Relaxed structures from a DFT study of C on Al's site in InAl3P4 (P-43m)

They can include metastable forms and reference structures, such as a clean host or a free molecule. Learned potentials proposed many of the starting structures, and made any amorphous part.

A periodic cell (Al17CIn6P24, charge +1), relaxed in DD-RSH-CAM with forces of up to 0.12 eV/Å left:
48
Lattice="-5.5794 -5.5794 5.5794 -5.5794 5.5794 5.5794 -5.5794 0 -11.1589" pbc="T T T"
Al -8.272 0.087 -8.438
P -6.778 1.692 -7.247
In -5.546 0.073 -5.643
Al -8.28 2.876 -5.623
In -11.189 -5.509 -5.522
Al -8.459 -2.706 -5.532
In -11.115 -0.064 -5.531
P -7.024 -1.403 -4.179
P -9.66 1.493 -4.187
P -9.963 -3.892 -3.913
P -12.356 -1.656 -3.905
Al -8.462 -0.059 -2.862
C -11.163 -2.776 -2.787
Al -2.791 -0.005 -2.787
Al -11.161 2.784 -2.788
Al -13.865 -0.058 -2.72
Al -5.626 2.788 -2.736
P -9.967 -1.656 -1.67
P -7.021 -4.112 -1.46
P -4.124 -1.479 -1.47
P -7.111 1.379 -1.469
P -15.294 -1.41 -1.403
P -12.666 1.492 -1.394
P -9.705 4.102 -1.444
Al -8.457 -2.843 -0.068
In -11.206 -0.059 -0.049
In -5.587 -0.017 -0.01
Al -8.37 2.754 0.013
P -7.08 -1.497 1.391
P -9.71 1.38 1.421
P -9.73 -4.104 1.489
P -12.669 -1.382 1.521
P -4.137 1.469 1.463
P -7.04 4.103 1.469
Al -5.539 -2.788 2.737
Al -11.154 2.783 2.736
Al -8.368 -0.049 2.789
Al -5.589 2.783 2.841
Al -14.047 0.089 2.86
P -7.013 -4.101 4.095
P -4.068 -1.386 4.061
P -9.661 -1.498 4.182
P -7.03 1.381 4.163
Al -8.287 -2.838 5.648
In -11.149 -0.019 5.588
Al -8.371 2.757 5.568
P -9.634 1.385 7.049
P -7.032 4.103 7.023

A periodic cell (Al17CIn6P24, net moment 1 μB), relaxed in DD-RSH-CAM with forces of up to 0.12 eV/Å left:
48
Lattice="-5.5794 -5.5794 5.5794 -5.5794 5.5794 5.5794 -5.5794 0 -11.1589" pbc="T T T"
Al -8.266 0.041 -8.423
P -6.852 1.695 -7.181
P -9.607 -1.463 -7.072
In -5.533 0.034 -5.677
Al -8.359 -2.891 -5.592
Al -8.309 2.801 -5.595
In -11.101 -0.163 -5.502
P -7.024 -1.46 -4.221
P -9.663 1.426 -4.18
P -12.568 4.1 -4.153
P -9.679 -4.086 -4.073
P -12.444 -1.639 -3.834
Al -8.483 -0.149 -2.874
Al -2.741 -0.059 -2.77
Al -11.115 2.764 -2.821
Al -13.914 -0.055 -2.738
Al -5.57 2.675 -2.737
C -11.496 -2.54 -2.502
P -10.046 -1.688 -1.65
P -7.025 -4.166 -1.492
P -4.098 -1.529 -1.47
P -7.118 1.307 -1.478
P -12.563 1.429 -1.485
P -9.654 4.09 -1.487
Al -8.485 -2.903 -0.103
In -11.168 -0.073 -0.018
In -5.588 -0.084 -0.023
In -16.625 0.015 0.044
Al -8.368 2.719 -0.007
P -7.096 -1.551 1.376
P -4.134 1.388 1.446
P -9.682 -4.199 1.48
P -12.56 -1.53 1.502
P -9.692 1.373 1.451
P -7.017 4.041 1.465
Al -13.938 -0.011 2.707
Al -11.159 2.763 2.737
Al -5.551 -2.809 2.759
Al -8.365 -0.099 2.793
Al -5.577 2.695 2.827
P -6.97 -4.162 4.133
P -4.122 4.065 4.122
P -9.649 -1.555 4.198
P -7.017 1.309 4.183
In -11.151 -0.049 5.576
Al -8.339 2.728 5.583
Al -8.268 -2.892 5.676
P -9.665 1.387 7.04

A periodic cell (Al17CIn6P24, charge -1), relaxed in DD-RSH-CAM:
48
Lattice="-5.5794 -5.5794 5.5794 -5.5794 5.5794 5.5794 -5.5794 0 -11.1589" pbc="T T T"
Al -8.22 0.125 -8.398
P -6.631 1.634 -7.209
P -9.64 -1.335 -7.027
Al -8.249 2.823 -5.697
In -5.593 -0.005 -5.588
In -11.148 -5.459 -5.472
Al -8.474 -2.769 -5.495
P -9.656 1.444 -4.211
P -12.64 -1.473 -4.057
P -7.037 -1.485 -4.12
P -12.595 4.12 -4.124
P -9.825 -4.01 -3.789
Al -8.49 -0.121 -2.831
Al -2.756 0.015 -2.759
Al -5.636 2.74 -2.803
Al -11.139 2.756 -2.794
C -10.62 -3.277 -2.308
P -9.833 -1.8 -1.568
P -4.123 -1.46 -1.473
P -7.108 1.361 -1.477
P -7.015 -4.144 -1.436
P -15.288 -1.372 -1.415
P -12.689 1.465 -1.432
P -9.697 4.085 -1.435
In -11.194 -0.119 -0.144
Al -8.385 -2.839 0.007
In -5.57 0.004 0.016
Al -8.37 2.745 0.004
P -9.748 1.377 1.38
P -9.708 -4.158 1.485
P -12.632 -1.457 1.455
P -7.057 -1.446 1.455
P -4.103 1.497 1.459
P -7.036 4.111 1.463
Al -5.556 -2.708 2.816
Al -13.964 -0.001 2.834
Al -8.405 -0.004 2.778
Al -11.159 2.745 2.769
Al -5.568 2.817 2.828
P -9.755 -1.478 4.089
P -7.059 1.466 4.103
P -7.024 -4.058 4.157
Al -8.364 -2.67 5.609
In -11.135 -0.008 5.6
In -5.678 -0.035 5.621
Al -8.373 2.799 5.573
P -9.734 1.516 7.044
Al -8.38 0.013 8.294

A periodic cell (Al17CIn6P24, charge -2, net moment 1 μB), relaxed in DD-RSH-CAM with forces of up to 0.17 eV/Å left:
48
Lattice="-5.5794 -5.5794 5.5794 -5.5794 5.5794 5.5794 -5.5794 0 -11.1589" pbc="T T T"
P -7.069 -1.425 -9.624
Al -8.251 0.211 -8.238
P -6.56 1.752 -7.334
P -9.684 -1.39 -7.01
Al -8.266 2.673 -5.798
In -5.642 0.081 -5.673
Al -8.452 -2.775 -5.509
In -11.171 -5.46 -5.416
P -7.012 -1.453 -4.155
P -9.69 1.453 -4.182
P -12.679 -1.482 -4.044
P -9.73 -4.013 -3.824
Al -8.452 -0.08 -2.843
Al -2.787 0.002 -2.763
Al -5.634 2.746 -2.83
Al -11.165 2.754 -2.782
C -10.481 -3.218 -2.368
P -9.722 -1.758 -1.591
P -7.007 -4.155 -1.457
P -4.133 -1.48 -1.461
P -7.089 1.384 -1.474
P -15.309 -1.373 -1.377
P -12.69 1.45 -1.425
P -9.715 4.102 -1.442
In -11.195 -0.171 -0.168
Al -8.354 -2.835 0.01
In -5.566 0.008 0.03
Al -8.389 2.756 -0.009
P -12.657 -1.531 1.392
P -9.751 1.358 1.363
P -9.709 -4.156 1.463
P -7.05 -1.444 1.482
P -4.122 1.496 1.489
P -7.051 4.112 1.46
Al -11.159 2.747 2.743
Al -13.927 -0.05 2.798
Al -8.402 0.009 2.799
Al -5.571 2.832 2.844
Al -5.586 -2.743 2.861
P -9.756 -1.488 4.083
P -7.048 1.474 4.133
P -7.065 -4.096 4.174
Al -8.39 -2.691 5.625
In -11.134 -0.012 5.596
Al -8.37 2.808 5.615
In -5.674 -0.06 5.654
P -9.755 1.514 7.062
Al -8.411 0.002 8.319

A periodic cell (Al17CIn6P24, charge -3), relaxed in DD-RSH-CAM with forces of up to 0.10 eV/Å left:
48
Lattice="-5.5794 -5.5794 5.5794 -5.5794 5.5794 5.5794 -5.5794 0 -11.1589" pbc="T T T"
P -7.014 -1.422 -9.673
Al -8.374 0.025 -8.336
P -7.12 1.69 -7.145
P -9.741 4.114 -6.966
P -9.656 -1.458 -6.94
In -5.542 0.188 -5.704
In -11.078 -5.488 -5.483
Al -8.275 -2.853 -5.524
Al -8.406 2.772 -5.468
In -11.12 -0.152 -5.31
P -6.986 -1.338 -4.195
P -9.622 -4.067 -4.068
P -9.609 1.352 -3.95
P -12.722 -1.602 -3.846
Al -2.798 0.083 -2.832
Al -11.101 2.782 -2.782
Al -13.981 0.034 -2.694
C -11.994 -2.489 -2.459
Al -8.45 -0.378 -2.441
P -10.356 -1.925 -1.939
P -7.019 -4.069 -1.514
P -4.11 -1.427 -1.485
P -7.014 1.476 -1.509
P -9.644 4.176 -1.48
P -12.531 1.452 -1.444
Al -8.482 -2.427 -0.422
In -10.953 -0.166 -0.18
In -5.638 0.002 -0.016
Al -8.317 2.796 -0.026
P -9.585 -3.984 1.336
P -12.513 -1.463 1.426
P -9.661 1.44 1.419
P -7.05 -1.476 1.45
P -4.161 1.432 1.468
P -7.016 4.137 1.492
Al -13.869 0.021 2.682
Al -11.145 2.821 2.69
Al -11.088 -2.799 2.765
Al -5.578 -2.713 2.837
Al -8.303 0.023 2.792
Al -5.588 2.761 2.865
P -9.653 -1.421 4.145
P -7.02 -4.101 4.159
P -6.985 1.377 4.272
Al -8.376 -2.801 5.634
In -11.173 0.056 5.565
Al -8.354 2.828 5.599
P -9.714 1.504 7.069

A periodic cell (Al17CIn6P24, atomic moments summing to 0.5 μB), relaxed in r2SCAN:
48
Lattice="-5.5794 -5.5794 5.5794 -5.5794 5.5794 5.5794 -5.5794 0 -11.1589" pbc="T T T"
Al -8.265 0.091 -8.466
P -6.704 1.639 -7.253
Al -8.294 2.846 -5.697
Al -8.458 -2.735 -5.558
In -5.565 0.012 -5.642
In -11.187 -5.486 -5.538
P -7.035 -1.444 -4.189
P -9.695 1.442 -4.248
P -9.877 -3.982 -3.879
Al -8.474 -0.091 -2.891
Al -2.783 0.019 -2.812
Al -11.167 2.764 -2.845
Al -5.643 2.766 -2.819
C -10.823 -3.091 -2.524
P -9.884 -1.739 -1.632
P -7.036 -4.126 -1.491
P -4.141 -1.454 -1.519
P -7.118 1.373 -1.512
P -12.697 1.468 -1.473
P -9.717 4.091 -1.495
In -11.226 -0.092 -0.139
Al -8.4 -2.828 -0.043
In -5.583 0 -0.033
Al -8.39 2.756 -0.039
P -9.758 1.387 1.345
P -9.726 -4.126 1.441
P -12.657 -1.433 1.432
P -7.078 -1.446 1.398
P -4.13 1.491 1.422
P -7.062 4.12 1.415
Al -5.576 -2.734 2.747
Al -8.418 -0.004 2.737
Al -11.167 2.767 2.715
Al -13.988 0.017 2.799
Al -5.598 2.813 2.778
P -7.036 -4.068 4.102
P -9.753 -1.465 4.07
P -4.092 -1.355 4.078
P -7.073 1.46 4.068
Al -8.399 2.792 5.521
Al -8.373 -2.707 5.569
In -11.162 -0.006 5.556
In -5.682 -0.036 5.566
P -7.061 -1.472 7.05
P -9.734 1.493 6.991
P -7.035 4.113 6.978
Al -8.389 0.005 8.274
P -9.728 -1.389 9.702
